tetragonal LiCuHgSiS4 (I-4) / HSE / theoretical density: 4.442 g/cm³ / mean nearest-neighbor separation: 2.247 angstrom / lattice parameter a: 5.476 angstrom / cell parameter along the c axis: 10.65 angstrom / mean Li-site bond distance (CN = 4): 2.402 angstrom